Computed values

r²SCAN gives the (F_i + Au_Si) complex in Si (total magnetic moment 1 μB for q = +1 and 2 μB for q = 0) (remark: it has rearranged away from the named sites; the spin is unsure; such barriers missed their lab check, and real ones can be far lower) a ΔEb for e⁻ capture (Marcus), initial charge state +1 of 0.94 eV.
DD-r2SCAN predicts that an Au_i center in monoclinic HfO2 [No. 14] (total magnetic moment 1 μB for q = +2 and 0 μB for q = +1) (remark: one charge is never the lowest (negative U); other motions may carry the capture; one vibration describes it poorly; such barriers missed their lab check, and real ones can be far lower) has a ΔEb for e⁻ capture (Marcus), initial charge state +2 of 0.65 eV.